Calculated properties

DFT (r2SCAN) predicts that an O atom (neighbours Ga at 2.07 Å (which has 5 O), In at 2.16 Å (6 O), In at 2.16 Å (6 O), In at 2.19 Å (4 O); 2.85 Å from the defect) at an O vacancy (charge +1; the missing O was bonded to 1 In and 2 Zn; nearest metals Zn at 1.7 Å, In at 1.9 Å, Zn at 2.3 Å, In at 3.3 Å and Zn at 3.3 Å) in a-InGaZnO4 cooled at a rate of 270 × 10¹² K/s (remark: a learned potential made the glass; it may ionize in a larger cell; this form is never the stable one in HSE06) has a s-channel spin population in the atom's projector augmented-wave sphere of 0.007 electrons and a p-orbital spin population in the atom's PAW sphere of 0.043 electrons.